We ran DFT (r2SCAN) on SrTaH7 in P21/m, #11 and found that its average distance from the H site to its first coordination shell is 1.820 Å.

We ran DFT (PBEsol) on BaTeH6 in C2, #5 (remark: doubtful) and found that its average distance from the H site to its first coordination shell is 2.003 Å.